Simulation summary

(111)-oriented CoSi2 with a bare surface ending in the atomic planes Si, Co, Si, In atom (in CH3In; bonded to C, and to 3 Si and 3 Co of the surface) of reacted InMe3 (split into CH3In (on Co and Si), CH3 (on Co and Si) and CH3 (on Si)), areal coverage of 0.91 per square nanometer by RPBE ΔSCF on r²SCAN+rVV10 geometries (remark: not checked against measurements; other products may be lower) → work-function-corrected In 3d5/2 core-level shift relative to In bonded to 3 C in gaseous InMe3 (adsorbate-free surface Φ added) -1.39 eV
hydroxylated (111)-oriented slab of bixbyite In2O3 with 3.4 bridged OH groups per nm², surface In atom (bonded to 5 O, and to O of the adsorbate; 1.4 Å below the adsorbate-free surface's top heavy atom; one of 2 alike) beside the adsorbed product of the step OH* + AcOH → OAc* + H2O, areal coverage of 0.56 per square nanometer by PBEsol ΔSCF on r²SCAN+rVV10 geometries (remark: the product may have lower forms) → E_B(In 3d5/2) − E_B(substrate In 3d5/2) 0.12 eV
bare, unpassivated (110) InP, surface In atom (bonded to 3 P, and to O of the adsorbate; 0.3 Å below the adsorbate-free surface's top heavy atom) beside reacted RuO4 (split into O3Ru (on In and P) and O (on In and P)), areal coverage of 0.68 per square nanometer by r²SCAN ΔSCF on r²SCAN+rVV10 geometries (remark: its lab check passed, but had no case like this; other products may be lower) → E_B(In 3d5/2) − E_B(substrate In 3d5/2) -0.12 eV, In 3d5/2 BE shift from the substrate line (initial-state part only) -0.34 eV, core-hole screening contribution to the In 3d5/2 BE shift relative to the substrate signal 0.22 eV